ordered BeZn0.5Cd0.5S2 [Pc]
functional: HSEsol
calculated smallest direct gap: 4.085 eV
hole effective mass (harmonic mean over directions): 0.544 m₀